{"formula": "Cs2PdCl4", "sg": "P4/mmm", "case": "neutral Cs vacancy, 28-atom cell, from the pure elements", "xc": "DFT-PBEsol", "defect formation enthalpy ΔH_f [eV]": 4.68}
{"formula": "Mo2CuNiAl8", "sg": "P4/mmm", "xc": "WC", "remark": "doubtful: it includes the strain energy of another functional's geometry", "energy of mixing ΔE_mix (reference states: MoCuAl4 and MoNiAl4, both in space group I4/mmm) [meV/atom]": -14.86}
{"formula": "Mg4SiGe", "sg": "R-3m", "case": "neutral Si vacancy defect (Vac_Si), +1.6% equibiaxial strain in (0001) ∥ cubic {111}, supercell size: 24 atoms, pure elemental reservoirs", "xc": "DFT-PBE", "defect formation enthalpy ΔH_f [eV]": 1.92}
{"formula": "La4N3F3", "sg": "P2/m", "xc": "DFT-PBEsol", "ΔE_f [eV per atom]": -2.53}
{"formula": "GeSb2STe3", "sg": "R3m", "case": "two-dimensional structure, 1-layer slab", "xc": "DFT (LDA)", "calculated VBM–CBM gap [eV]": 0.34}
{"formula": "CuAu-I ordered InGaAs2", "sg": "P-4m2", "case": "Si substituting for Ga, 1 in 8", "xc": "DFT (r2SCAN)", "remark": "doubtful", "ΔE_sub [eV]": 1.60}
{"formula": "MgCd", "case": "film, in (110) orientation,, thickness: approx. 8 Å", "xc": "DFT-PBEsol", "calculated VBM–CBM gap [eV]": 0.00}
{"formula": "HgZn5S3Se3", "sg": "P3m1", "case": "substitutional Sb on the S site (Sb_S) (next to 3 Hg and 1 Zn), 1 of 9 replaced", "xc": "DFT-PBE", "remark": "doubtful: the moment doesn't fit the electron count, so bands are partly filled on this k-mesh", "total spin moment per cell [μ_B]": 0.743, "largest local magnetic moment (spin contribution) [μ_B]": 0.129}
{"formula": "Mo4Te3SSe4", "case": "two-dimensional structure", "xc": "DFT-PBEsol", "remark": "doubtful", "conduction band minimum below the vacuum level [eV]": 3.65}
{"formula": "In4GaBi5", "sg": "I-4m2", "case": "(100) surface, film 9.6 angstroms in thickness", "xc": "DFT-PBE", "average nearest-neighbor distance [Å]": 2.905, "slab thickness between the outermost nuclei [Å]": 8.018, "minimum nearest-neighbour distance [Å]": 2.783}
{"formula": "MnZnO2", "sg": "P-6m2", "case": "(11-20) surface, 5.3 Å film", "xc": "rigid-ion Morse (force field)", "remark": "not the ground state", "surface energy [J m-2]": 0.99}
{"formula": "Al6Te3Se2S", "case": "sheet", "xc": "DFT (r2SCAN)", "remark": "doubtful", "conduction band minimum below the vacuum level [eV]": 3.62}